r²SCAN predicts that Zr3TiCu2 in Fd-3m has a K_0 of 117 GPa. HSE06 gives defect pyrochlore potassium niobium oxide a net magnetic moment μ of 0.00 μB per atom. r²SCAN predicts that a (112)-oriented surface of Cu3BSe4 in I-42m, no. 121 has a specific surface energy of 0.45 J/m^2. r²SCAN predicts that Sc3Sb2Te in I4/mmm has a ρ of 5.50 g cm⁻³, a signed distance to the hull of all other phases (positive above) of 25 meV/atom, a cohesion energy of 4.43 eV/atom and a DOS at the Fermi level of 0.36 per eV per atom. G₀W₀@r²SCAN gives LiCaN in Pnma a calculated minimum direct band gap (G0W0+SOC) of 2.62 eV and a calculated difference between the direct and fundamental band gaps (G0W0+SOC) of 0.00 eV. r²SCAN+rVV10 predicts that BiTiNbO6 in P1, no. 1 has a G-modulus of 61 GPa and a Young's modulus of elasticity of 157 GPa. r²SCAN predicts that a (10-10)-oriented surface of Ti3SnN2 in P63/mmc, no. 194 has a WF of 3.35 eV. r²SCAN gives Cu8Ge in I4/mmm, no. 139 a G-modulus of 47 GPa and a Young's modulus of elasticity of 129 GPa. r²SCAN+rVV10 gives Li4Zr3O8 in P2/c a G-modulus of 68 GPa and a Young's modulus of elasticity of 172 GPa. r²SCAN+rVV10 gives P4O9 (tetraphosphorus nonaoxide) in R-3c, no. 167 a G-modulus of 13 GPa and a Young's modulus of elasticity of 33 GPa. r²SCAN gives a (031)-oriented surface of Sc3Se in Pnma, no. 62 a NH3 adsorption energy ΔE_ads in the molecular state from r2SCAN of -1.15 eV. RPBE gives ordered ZnTe0.5S0.5 in I-42d, no. 122 a DFT (RPBE) adsorption energy for H* of 1.38 eV.